Computed values

| Compound | Space group | System | Functional | Remark | Result |
|---|---|---|---|---|---|
| tetragonal HfZrCu | I4mm, tetragonal | - | WC | doubtful: it includes the strain energy of another functional's geometry | E_form -0.16 eV per atom |
| MoS2 | - | sheet, +1.6% biaxial strain in its plane | GFN1-xTB (tight binding) | - | lowest ω_opt(Γ) (< 0 if imaginary) 234.7 cm^-1 |
| trigonal HfS2 | P-3m1, trigonal | lattice fixed to that of PtS2 | LDA | - | lowest ω_opt(Γ) (< 0 if imaginary) 237.8 cm^-1 |
| InGaP2 | P3m1 | +1.6% biaxial strain in the (0001) plane | GGA-PBE | - | lattice parameter a 4.106 Å; cell parameter along the c axis 6.633 Å; density ρ 4.226 g/cc; mean nearest-neighbour (NN) spacing 2.452 Å; smallest first-neighbour distance of phosphorus 2.392 Å; longest center-to-vertex distance in the P coordination polyhedron 2.585 Å |
| monoclinic Co2PtNiSi4 | Pm, monoclinic | - | GGA-PBEsol | - | E_form -0.67 eV per atom |
| tetragonal RbNaO | P4/nmm, tetragonal | - | MACE-MPA-0 (machine-learned potential) | - | lowest ω_opt(Γ) (< 0 if imaginary) -135.1 cm^-1 |
| tetragonal HfNbC2 | P4/mmm, tetragonal | - | AM05 | - | E_form -0.81 eV per atom |
| trigonal MgCd2Hg3Se6 | P3m1, trigonal | under uniaxial strain of +1% in the [1-100] direction | GGA-PBEsol | - | total energy per atom referenced to zero strain 0.282 meV/atom; applied uniaxial stress (σ > 0 for tension) 0.377 GPa |
| rhombohedral NiGeSTe | R3m, rhombohedral | - | PET-OMat-S (machine-learned potential) | - | lowest ω_opt(Γ) (< 0 if imaginary) 69.97 cm^-1 |
| orthorhombic HfTi3O8 | Cmmm, orthorhombic | under uniaxial strain of +0.75% in the [010] direction | PET-OMat-S (machine-learned potential) | - | volume per atom 11.3 Å3/atom |
| hexagonal NbTaSe2Te2 | P-6m2, hexagonal | at 3 GPa | PBE+D3(BJ) | - | density of states within about 0.2 eV of the Fermi energy 1.051 states/eV per atom |
| thortveitite-type In2Si2O7 | - | +2% equibiaxial strain in (001) | PET-MAD-S 1.6 (machine-learned potential) | - | total energy per atom referenced to zero strain 6.376 meV/atom; mean in-plane stress (negative in compression) 4.185 GPa |
| monoclinic Co4VZrSi4 | C2/m, monoclinic | lattice fixed to that of Co4HfZrSi4 | GGA-PBE | - | total magnetic moment per atom 0.15 μB/atom |
| triclinic Zr3Se2S4 | P-1, triclinic | -0.5% equibiaxial strain in (001) | HSE06@PBE | - | calculated E_g 1.57 eV |
| trigonal Mg2SSe | P3m1, trigonal | - | r2SCAN+D3(BJ) | - | calculated min. direct gap 3.608 eV |
| Ge2Si3C3Sn2 | R3m | - | GGA-PBEsol | - | E_form 0.32 eV per atom |